We ran RPBE on C at the coincidence interface of Cu(111) with C-terminated 3C-SiC(-1-1-1) (one solute atom per 0.72 nm², matched at 13:9 surface cells, rotated by 13.9°, SiC strained by -1.4% and -1.4%) (remark: not checked against measurements; an idealized interface, with no sites tried inside the SiC) and found that its solute trapping energy at the most stable trap site relative to an interstitial site in bulk Cu, negative if trapped is -0.63 eV.